We ran r2SCAN+SOC on PtAl4Sn [P4/mmm] and found that its volume is 19.7 Å³ per atom.
When Cu6AlSn [P-6m2] is calculated with DFT (LDA), the density of states within about 0.2 eV of the Fermi level is 0.313 states/eV per atom.